Simulation summary

Calculations on the surface dissociation step SiClF3* + * → SiF3* + Cl* on Co/Si-terminated CoSi2(110) with rev-vdW-DF2 (remark: this method missed its lab check) yield a reaction barrier measured from the adsorbed reactant of 0.55 eV and a transition-state energy relative to the gas-phase reactant of 0.26 eV.
Calculations on tin substituted for titanium at the (011) twin boundary in C54-structured TiSi2 (1 solute atom per 1.13 nm², axes chosen with a < b < c) with r²SCAN (remark: not checked against measurements) yield a lowest segregation energy, referenced to a substitutional site in bulk TiSi2 (negative values favour segregation) of -0.84 eV.
Calculations on molybdenum diffusing by the vacancy mechanism in NbAl3 [#139] (initial configuration Mo on Al site plus V(Al), ground-state pair has Mo shifted to the Nb site) with RPBE on r2SCAN geometries (remark: the same calculation in r2SCAN missed its lab check; an upper bound) yield a Q at fixed vacancy concentration of 0.66 eV.
With rev-vdW-DF2, we obtain for an ordered monolayer of the amine C8H19N (R-NH2 → RNH2*, R = octyl) on pristine (111) facet of Al (remark: this kind of calculation missed its lab check) a most favourable monolayer density in terms of energy per molecule (of 3.63, 4.15 and 4.84) of 3.63 molecules/nm².